With r2SCAN, we obtain for NiSrC2 [P4_1, tetragonal] a formation energy of -0.20 eV/atom.
Calculations on VNbO5 [Pnma, orthorhombic] with r2SCAN yield a density of 3.22 g/cm³, an energy above competing phases of -35 meV/atom and a cohesive energy of 6.33 eV/atom.
Calculations on TiRu2Si [Fm-3m, cubic] with AMSET without the carriers' screening of phonons (r²SCAN's bands fitted to HSE06's, with spin-orbit coupling) yield a mobility with 10¹⁹ holes per cm³ at 900 K by AMSET of 91 cm²/(V s).
With r2SCAN, we obtain for PtCaSi [P2_13, cubic] a shear modulus of 23 GPa and a Young's modulus of 64 GPa.
Calculations on β-FeP4 [C2/c] with r²SCAN's bands fitted to HSE06's (with spin-orbit coupling) yield a band gap of the bands used, in HSE06 with spin-orbit coupling of 1.72 eV.
With r2SCAN, we obtain for CuPd6Fe2 [Fmmm, orthorhombic] a volume of 14.1 Å³/atom.
Calculations on GaAl3As4 [I-42m] with HSE06 yield a calculated least direct gap of 2.10 eV, a calculated band gap with spin-orbit coupling of 1.99 eV, a density of 4.08 g/cm³ and an energy above competing phases of 3 meV/atom. As measured, Ga0.25Al0.75As (alloy, F-43m) has a smallest direct gap of 2.42 eV (300 K, Schottky barrier photoresponse) and a band gap of 2.0 eV (300 K, indirect, Schottky barrier photoresponse).
Calculations on Ba5Hg3 [P63/mcm] with r2SCAN yield a density of 6.25 g/cm³, an energy above competing phases of 56 meV/atom, a cohesive energy of 1.86 eV/atom and a states at Fermi level of 0.58 per eV per atom.
With DD-r²SCANH with spin-orbit coupling, we obtain for NbAsO4 [Pna2_1, orthorhombic] a calculated band gap of 4.75 eV.
With r2SCAN, we obtain for Zn3Tl2Se4 [P2/c, monoclinic] a calculated band gap of 1.53 eV.
Calculations on GaPtSe3 [P-3m1, trigonal] with r²SCAN+rVV10 yield a volume of 22.8 Å³/atom.
With r²SCAN+rVV10, we obtain for AgInSe2 [Pmc21] a density of 5.74 g/cm³, an energy above competing phases of 7 meV/atom and a cohesive energy of 3.30 eV/atom. When AgInSe2 (I-42d) is measured, the cohesive energy is 3.122 eV per atom (heat of atomization). When AgInSe2 (chalcopyrite, I-42d) is measured, the density is 5.81 g/cm³ (X-ray).